{"compound": "HoAl3(BO3)4", "space_group": "R32", "method": "r2SCAN meta-GGA", "strongest Raman line [cm-1]": 1023, "strongest Raman line percent of area": 29, "strongest Raman line efficiency [×10⁻⁹ per cm per sr]": 11, "total Raman efficiency [×10⁻⁹ per cm per sr]": 39, "mean electronic permittivity": 3.08}
{"compound": "In2GeS4", "space_group": "Pnma", "system": "n-type carriers", "method": "r²SCAN + spin-orbit coupling", "remark": "The undoped crystal's own electrons and holes change the coefficient by 10 μV/K or more up to 10¹⁸ per cm³ at 900 K, and the second set's often at heavier doping and lower temperature too. Those values hang on the gap, and on giving electrons and holes the same relaxation time. r2SCAN usually makes a gap too narrow. HSE06 gives these bands a gap of 1.30 eV", "Seebeck coefficient at 600 K (doping 1e+18 per cm³) [μV/K]": -432, "Seebeck coefficient at 600 K (doping 1e+19 per cm³) [μV/K]": -240, "Seebeck coefficient at 600 K (doping 1e+20 per cm³) [μV/K]": -89}